Simulation summary

Mg3Cd3S5Se (Pm, monoclinic), Al_Mg center (site 3 of 3), on 1 of 6 sublattice sites | LDA | computed largest spacing between adjacent energy levels near the Fermi level: 1.038 eV | computed HOMO-LUMO gap: 0.000 eV
TaPd3, thin (10-10)-oriented layer, film thickness ca. 14 Å, Miller–Bravais indices {10-10} in the hexagonal parent, Ni substitution at the outermost Pd positions | WC | electronic DOS in a window of about ±0.2 eV centered on the Fermi energy: 0.585 states/eV per atom
Bi4TeSe3S2 (Cm, monoclinic) | rev-vdW-DF2 | mixing enthalpy with respect to C2/m Bi2Te2S and C2/m Bi2Se2S: 2.622 meV atom⁻¹
SrGa2O4 (Ama2, orthorhombic), N_O center (site 1 of 3), on 1 of 24 sublattice sites | r2SCAN+D3(BJ)-ATM | substitution energy E_sub: 5.06 eV